Within PBE0-D3(BJ)/SMD//B3LYP-D4, the aqueous reaction Si(NH2)3-NH2 + OH⁻ (Si–N scission, SiN_x cluster model) (6 additional explicit H₂O, etchant at 1 mol L⁻¹, associative reaction path) (remark: this method missed its lab check; in ωB97M-V/SMD it lies below a neighboring minimum, so is no barrier from that side) is found to have a Gibbs energy of the second transition state relative to the separated reactants (H transfer, 25 °C) of 19.0 kJ/mol and a Gibbs energy of the third transition state relative to the separated reactants (Si-N breaks and H transfer, 25 °C) of 6.6 kJ/mol.